## amorphous oxide with a metal composition of In:Ga:Zn = 3:1:2, H atom (neighbours Zn at 1.67 Å (which has 4 O), In at 1.81 Å (5 O); nearest O at 2.48 and 2.73 Å) at an O vacancy holding one H (charge -1; as H on metal; the missing O was bonded to 2 In, 1 Ga and 1 Zn; nearest metals Ga at 1.9 Å, Zn at 1.9 Å, In at 2.1 Å, In at 2.3 Å and In at 3.7 Å)
r²SCAN results
remark: such values missed their lab check, which had only other elements; a learned potential made the glass; metals trap two of the electrons, and in HSE06 such forms are almost never as stable as charge +1
²H C_Q: 0.083 MHz
asymmetry parameter η of the electric field gradient tensor: 0.14

## a shorted capacitor of wurtzite Al0.75Sc0.25N (0001) between Si-ended CoSi2(111) electrodes, 8 cation planes thick, ordered alloy with zigzag chains of the rarer cation, fluorite-type CoSi2 strained to fit the film, abrupt single-domain model, at the interface that the polarization points away from
r²SCAN+rVV10 results
remark: not checked against measurements; an electrode reconstructed
out-of-plane separation Δz between the film's outermost cations and the electrode's terminating plane: 2.33 Å
intralayer buckling of the electrode's 1st layer: 0.04 Å
area-normalized Bader charge of the adjacent half-electrode: 5.43 e/nm²
mean QTAIM charge of the outermost N atoms in the film: -2.22 e
max. height of film N above the film's terminating cation layer: 0.65 Å

## the gas-phase dissociation GeF4(OMe2) → GeF3(OMe2) + F
B2GP-PLYP-D3(BJ)//ωB97X-D3(BJ) results
remark: not checked against measurements
ΔE_diss(0 K): 5.26 eV

## Si(111) with a monolayer of H (one on each outermost Si atom), etch step (*Si)3Si(OH) + H2O(g) → (*Si)2Si(OH)2 + *SiH (H2O breaking the Si-Si back bond), in-plane cell area of 1.15 nm²
HSE06-D3(BJ)//r²SCAN+rVV10 results
remark: not checked against measurements
E_ads of the reactant (negative if bound): -0.44 eV
ΔE (separated reactants → product): -0.03 eV

## one adsorbed O atom on an Ti(0001) substrate
RPBE results
remark: not checked against measurements
adsorption energy referenced to the isolated gas-phase atom (negative if bound): -8.437 eV

## a shorted capacitor of polar (Pca21) Hf0.5Zr0.5O2 (111) between Ru(0001) electrodes, 6 cation planes thick, ordered alloy, hcp Ru strained to fit the film, abrupt single-domain model, polarization counted from cubic fluorite, with 1/2 O removed for each outermost cation at its top interface, at the bottom electrode
TASK on r²SCAN+rVV10 geometries results
remark: the same calculation in r2SCAN+rVV10 missed its lab check; includes any change in the interface's bonding
n-type Schottky barrier for P away from the electrode relative to P toward it: -0.27 eV

## indium zinc oxide (amorphous, 1 In per 3 Zn), In atom (bonded to 5 O; 3.83 Å from the defect) at an O vacancy holding one H (charge +1; as H on metal; the missing O was bonded to 2 In and 2 Zn; nearest metals In at 2.1 Å, Zn at 2.2 Å, In at 2.5 Å, Zn at 2.7 Å and Zn at 2.7 Å)
HSE06 on r²SCAN geometries results
remark: such values missed their lab check, which had only other elements; a learned potential made the glass
C_Q(¹¹⁵In): 228 MHz

## an isolated pair of neutral Fe and Kr atoms, lowest electronic state found, spin-unrestricted
scalar-relativistic r²SCAN results
expectation value of the S² operator with the atoms 1.2 Å apart: 2.01
expectation value of the S² operator with the atoms 1.3 Å apart: 2.01
expectation value of the S² operator with the atoms 1.4 Å apart: 2.01
expectation value of the S² operator with the atoms 1.5 Å apart: 2.01
expectation value of the S² operator with the atoms 1.6 Å apart: 2.02
expectation value of the S² operator with the atoms 1.8 Å apart: 6.02

## substrate-free film of 3 cation layers cut parallel to (0001) from a wurtzite-type ZnO crystal (P63mc), 2×2 cell, with 1 × (O²⁻ added on the positive face and O²⁻ taken off on the negative face) per 36 Å² cell
r²SCAN+rVV10 results
remark: not checked against measurements
mean cation q_Bader (cation layer 1 from the +P face): 1.24 e
mean cation q_Bader (cation layer 2 from the +P face): 1.26 e
mean cation q_Bader (cation layer 3 from the +P face): 1.21 e

## gallium zinc oxide (amorphous, 1 Ga per 2 Zn), Zn atom (neighbours O at 1.86, 1.93 and 1.94 Å; nearest metal Ga at 2.84 Å; 2.45 Å from the defect) at an O vacancy (charge +1; the missing O was bonded to 4 Zn; nearest metals Zn at 1.8 Å, Zn at 2.4 Å, Zn at 2.5 Å, Zn at 2.5 Å and Ga at 3.2 Å)
LAK on r²SCAN geometries results
remark: not checked against measurements; a learned potential made the glass; the isotropic part lacks core polarization; this form is never the stable one in HSE06
⁶⁷Zn isotropic hyperfine parameter A_iso: 17.8 MHz
⁶⁷Zn hyperfine tensor eigenvalue closest to zero: 15.2 MHz
⁶⁷Zn hyperfine coupling A_yy (intermediate-magnitude principal value): 16.0 MHz
largest-magnitude principal value of the ⁶⁷Zn hyperfine tensor: 22.1 MHz

## the reaction SiF3* → SiF2* + F* on Si-terminated IrSi(011) (axes b < a < c)
RPBE//rev-vdW-DF2 results
transition-state energy relative to the adsorbed reactant: 0.26 eV

## cubic LiRuIn2 [Fm-3m, No. 225], monocrystalline with (111) top facet, current flow in the plane of that facet and normal to [10-1], zero surface specularity
r²SCAN + a Boltzmann size-effect model results
remark: not checked against measurements; its bulk resistivity comes from a calculation that missed its lab check
square-wire resistivity at 295 K and 5 nm linewidth: 30.2 uOhm cm
square-wire resistivity at 295 K and 10 nm linewidth: 20.5 uOhm cm
square-wire resistivity at 295 K and 20 nm linewidth: 15.7 uOhm cm

## dissociative electron ionisation of an isolated SiHBrI2 molecule into SiBrI2⁺, atomic hydrogen and 2 outgoing electrons
ωB97M-V//ωB97X-D3(BJ) results
remark: not checked against measurements
0 K thermochemical threshold energy: 10.93 eV

## amorphous In-Ga-Zn oxide (In:Ga:Zn = 1:3:2), O vacancy holding one H (charge 0; as H on metal; the missing O was bonded to 2 Ga and 1 Zn; nearest metals Ga at 1.7 Å, Zn at 2.0 Å, Ga at 2.8 Å, Ga at 3.3 Å and Ga at 3.3 Å)
LAK on r²SCAN geometries results
remark: not checked against measurements; a learned potential made the glass; it may ionize in a larger cell; this form is never the stable one in HSE06
standard deviation of the full EPR spectrum due to In, Ga and H hyperfine splittings: 82.6 mT
rms width of the whole ESR spectrum from In, Ga and H hyperfine coupling with the dominant nucleus omitted: 19.8 mT
normalized participation ratio of the spin density (~170-atom cell): 0.037

## Yb-substituted polar orthorhombic HfO2 with Yb on 12.5% of cation sites and 3.12% of the O sites vacant to compensate it, zero stress, single Hf28Yb4O62 SQS cell, homogeneous polarization switching with polar and spacer layers interchanged
HSE06 on r²SCAN+rVV10 geometries results
remark: 4f levels left out
calculated band gap (at the transition state): 5.6 eV

## monoclinic HfO2 [P21/c], interstitial Ag, net spin 0 μB at charge +1 and 1 μB at charge 0
r²SCAN results
remark: one charge is never the lowest (negative U); such energies were too low in their lab check
vertical optical transition energy for electron ionization at q = 0: 1.44 eV

## BN [F-43m], Zr on B's site
r²SCAN results
number of unpaired spins in charge state +1: 0.0
number of unpaired spins in charge state 0: 1
on-site magnetic moment of Zr in the 0 charge state, integrated over the PAW sphere: 0.61 μ_B

## the aqueous cleavage of the Si-Si bond of SiH2(SiH3)-SiH3 (a cluster model of silicon) by water (helped by H3PO4), 3 further explicit waters, etchant at 1 mol/L, an alternative to the lowest path found, direct path with no adduct
r²SCAN-D4/SMD//B3LYP-D4 results
remark: this method missed its lab check
largest free energy barrier at 25 °C measured from the reactants or any preceding minimum: 152.3 kJ/mol

## transition structure for formation of BHCl2 and AlH2Cl via gas-phase ligand exchange of BCl3 with AlH3, step 2 of 2 on the singlet surface
ωB97X-D3(BJ) results
magnitude of ν_imag: 87 cm^-1
length of the extra boron-aluminum bond connecting the two reaction partners: 2.67 Å
bond order (Mayer) of the additional B···Al bonding interaction between the reactants: 0.14
q_Hirshfeld (first reactant fragment): -0.10 e

## amorphous InGaZnO4 of low density (5.24 g/cm³), O atom (bonded to 1 In, 1 Ga and 1 Zn; 3.47 Å from the defect) at an O vacancy (charge +2; the missing O was bonded to 2 In and 2 Zn; nearest metals In at 2.0 Å, Zn at 2.2 Å, Zn at 2.3 Å, Ga at 3.4 Å and Ga at 3.8 Å)
r²SCAN results
remark: such values missed their lab check; a learned potential made the glass; includes a lasting rearrangement of the glass
¹⁷O quadrupole coupling C_Q (eQV_zz/h): 4.24 MHz
asymmetry parameter η of the electric field gradient tensor: 0.47

## CrB-type ZrSi
PBEsol + Boltzmann transport results
remark: the same calculation in r2SCAN missed its lab check
a-axis phonon-limited resistivity at 373 K: 17.1 uOhm cm
ρ_b(373 K), phonon-limited: 16.7 uOhm cm
c-axis phonon-limited resistivity at 373 K: 13.4 uOhm cm
orientationally averaged phonon-limited resistivity at 373 K: 15.5 uOhm cm

## Ti at the Σ3(111)[1-10] coherent twin boundary in fcc Rh, on Rh sites, solute coverage 5.33 atoms/nm²
LAK + Landauer transport results
remark: the same calculation in r2SCAN missed its lab check on pure metals' clean boundaries; may not be converged
ΔRA relative to the clean boundary: 0.26 fΩ m²
areal resistance: 0.328 fΩ m²
mean electron reflectance: 42.2 %
Landauer–Büttiker conductance per unit area: 1.289 ×10¹⁵ S/m²

## gas-phase dissociative electron attachment e⁻ + AlMe2(CH2tBu) → AlMe(CH2tBu) + CH3⁻
ωB97M-V//ωB97X-D3(BJ) results
remark: not checked against measurements
0 K thermochemical threshold energy: 3.58 eV

## cubic GaAs, point defect P_i
HSE results
nearest-neighbour distance d_NN of P (neighbour: Ga), charge +1: 2.21 Å
nearest-neighbour distance d_NN of P (neighbour: Ga), charge 0: 2.27 Å
nearest-neighbour distance d_NN of P (neighbour: Ga), charge -1: 2.22 Å